DFT results

transition-state theory on optB88-vdW//r²SCAN+rVV10 (no better than guessing on published processes) predicts that the initial uptake of HfCl4 with no inhibitor on clean (111) surface of copper in comparison with amorphous TiO<sub>2</sub> bearing 4.1 OH per square nanometer (precursor partial pressure 10 Pa) (remark: r2SCAN+rVV10 missed its lab check on sticking probabilities; first steps on ideal surfaces, not a film's selectivity; one patch of a glass that a learned potential made; the limits are for a further step that takes 1 s or no time; this approach missed its lab check on selectivity; uptake on TiO2 may be too high) has a lower estimate of log10 of the relative uptake rate, Cu(111) vs. TiO<sub>2</sub>, at T = 150 °C of -8.1, a lower estimate of log10 of the relative uptake rate, Cu(111) vs. TiO<sub>2</sub>, at T = 250 °C of -9.6, a lower estimate of log10 of the relative uptake rate, Cu(111) vs. TiO<sub>2</sub>, at T = 350 °C of -10.6, an upper limit of log10 of the uptake rate on Cu(111) over that on TiO<sub>2</sub> at 150 °C of 0.0, an upper limit of log10 of the uptake rate on Cu(111) over that on TiO<sub>2</sub> at 250 °C of 0.0 and an upper limit of log10 of the uptake rate on Cu(111) over that on TiO<sub>2</sub> at 350 °C of 0.0.